We ran DD-PBE0 on HSE06 geometries on the F<sub>i</sub>–V<sub>Ga</sub> center in wurtzite gallium nitride [P6<sub>3</sub>mc, no. 186] (charge -1, spin 1/2, about C1 symmetry, nucleus: Ga with 4 N at 1.94 to 1.95 Å, 4.69 Å from the atom with the most spin) and found that its C<sub>Q</sub>(⁶⁹Ga) is 2.43 MHz and its Voronoi spin population of the atom is 0.003 electrons.